DFT results

CaMgSb (I4/mmm) was studied in r2SCAN, where its volume equals 26.8 Å3/atom.